DFT results

## GeO₆Te₂ [P2₁/c], 600 K
r²SCAN results
median free path (heat carriers): 24 nm
median speed (heat carriers): 2.3 km/s
median lifetime (heat carriers): 9.1 ps

## CrWF₆ (chromium tungsten fluoride) [R3̄], 300 K
r²SCAN+U results
median free path (heat carriers): 35 nm
median speed (heat carriers): 3.4 km/s
median lifetime (heat carriers): 10 ps

## lithium manganese borate [P6̄], 300 K
r²SCAN+U results
median free path (heat carriers): 34 nm
median speed (heat carriers): 3.9 km/s
median lifetime (heat carriers): 8.2 ps

## Y₂MgZrO₆ (yttrium magnesium zirconium oxide) [P2₁/c], 600 K
r²SCAN results
median free path (heat carriers): 10 nm
median speed (heat carriers): 3.4 km/s
median lifetime (heat carriers): 2.8 ps

## InNbO₈Te₂ [Pca2₁], 300 K
r²SCAN results
median free path (heat carriers): 4.3 nm
median speed (heat carriers): 1.7 km/s
median lifetime (heat carriers): 2.8 ps

## gallium phosphite [P6₃/m], 300 K
r²SCAN results
median free path (heat carriers): 32 nm
median speed (heat carriers): 2.7 km/s
median lifetime (heat carriers): 9.1 ps

## Nb2C [Pnma], at 300 K
r²SCAN results
median free path (heat carriers): 170 nm
median speed (heat carriers): 2.5 km/s
median lifetime (heat carriers): 60 ps

## Ba₂Zr₃S₈ (barium zirconium sulfide) [C2/m], 300 K
r²SCAN+rVV10 results
median free path (heat carriers): 45 nm
median speed (heat carriers): 2.3 km/s
median lifetime (heat carriers): 17 ps

## winstanleyite (titanium tellurite), 300 K
r²SCAN results
median free path (heat carriers): 4.3 nm
median speed (heat carriers): 2.0 km/s
median lifetime (heat carriers): 2.2 ps

## Ba₂CoGe₂O₇ [P4̄2₁m], 300 K
r²SCAN+U results
median free path (heat carriers): 39 nm
median speed (heat carriers): 2.3 km/s
median lifetime (heat carriers): 16 ps

## BaCaGe (barium calcium germanide) [P4/nmm], 300 K
r²SCAN results
median free path (heat carriers): 5.1 nm
median speed (heat carriers): 1.8 km/s
median lifetime (heat carriers): 3.7 ps

## lithium ytterbium tetraphosphate [C2/c], 600 K
r²SCAN results
median free path (heat carriers): 6.0 nm
median speed (heat carriers): 2.8 km/s
median lifetime (heat carriers): 2.2 ps

## murdochite-type Ni6MnO8 [Fm-3m], at 600 K
r²SCAN+U results
median free path (heat carriers): 46 nm
median speed (heat carriers): 3.7 km/s
median lifetime (heat carriers): 12 ps

## CrFeO₄Zn spinel [Imma], 300 K
r²SCAN+U results
median free path (heat carriers): 200 nm
median speed (heat carriers): 3.7 km/s
median lifetime (heat carriers): 42 ps

## CSeY₂ [R3m], 300 K
r²SCAN results
median free path (heat carriers): 26 nm
median speed (heat carriers): 3.0 km/s
median lifetime (heat carriers): 8.9 ps

## BaGe₂P₂ [P4₂mc], 600 K
r²SCAN results
median free path (heat carriers): 32 nm
median speed (heat carriers): 2.5 km/s
median lifetime (heat carriers): 12 ps